Simulation summary

Formula	Space group	Functional	Result
orthorhombic Pt₂Ga	Pmma	DFT (r2SCAN)	nearest-neighbour Pt–Ga distance 2.53 Å
monoclinic Y₂NiIr₂	C2/c	DFT (r2SCAN)	density of electronic states at ε_F 0.68 per eV per atom
monoclinic calcium magnesium tungstate	C2/m	DFT (r2SCAN)	C44 78.3 GPa; C55 86.3 GPa; C66 70.9 GPa; C15 -12.9 GPa; C25 -7.9 GPa; C35 -22.7 GPa
Sc4Ru3Rh	I4/mmm	DFT (r2SCAN)	volume-normalised absorption cross-section of a small spherical particle in water over 400–700 nm 15 μm²/μm³; volume-normalised absorption cross-section of a small spherical particle in water over 700–1350 nm 9.8 μm²/μm³